According to r²SCAN, Ti₄SiC₃ [P6₃/mmc] has an elastic shear modulus of 161 GPa and an E of 384 GPa.
At the r²SCAN level, MgZn₂O₃ [P6₃mc] shows an elastic shear modulus of 45 GPa and an E of 122 GPa.
According to r²SCAN, Sc₃O₄ [I4̄3m] has an elastic shear modulus of 62 GPa and an E of 158 GPa.
At the r²SCAN level, LiTl2IrO6 [P21/c] shows an elastic shear modulus of 45 GPa and an E of 115 GPa.
According to r²SCAN+U, Tl₂Mo₄O₁₃ [R3] has an elastic shear modulus of 24 GPa and an E of 56 GPa.
According to r²SCAN+rVV10, KMg2BiSe [P21/c] has an elastic shear modulus of 17 GPa and an E of 43 GPa.
According to r²SCAN+rVV10, Cd₄AsPI₂ [Pc] has an elastic shear modulus of 10 GPa and an E of 27 GPa.
At the r²SCAN level, HfFe4P12 [Im-3] shows an elastic shear modulus of 134 GPa and an E of 318 GPa.